Calculated properties

amorphous SiO2 surface with an OH density of 4.1 nm⁻², reaction [C2H3O2]* + Ru(dmpd)2 → dmpd* + [C2H3O2]Ru(dmpd) (Ru(dmpd)2 = bis(2,4-dimethylpentadienyl)ruthenium) at a full inhibitor layer of acetic acid (bound by AcOH + OH* → C2H3O2* + H2O; 3.4 per nm²), 1.45 nm² supercell, gas pressure 10 Pa; transition-state theory on HSE06-D3(BJ)//r²SCAN+rVV10 (remark: not checked against measurements; a higher saddle may lie on the way; from a constrained structure, not a true saddle; one patch of a glass that a learned potential made; the by-product is still bonded; the slab has a lower form; with estimated vibrations); log10(r_net / s⁻¹) per site at 150 °C, competing reactions neglected -39.0; log10(r_net / s⁻¹) per site at 250 °C, competing reactions neglected -31.8; log10(r_net / s⁻¹) per site at 350 °C, competing reactions neglected -27.0